DFT results

We ran GGA-PBEsol on the HInO2 (100) surface (Pmn21) (9.9 Å thick) and found that its electron affinity is 4.89 eV.